DFT results

* monoclinic TiLaO₃ (C2/m): AM05 (remark: doubtful: it includes the strain energy of another functional's geometry) energy of formation -3.28 eV/atom
* hexagonal Ni₁₂Pt₂Si₇ (P-6): GGA-PBEsol energy of formation -0.60 eV/atom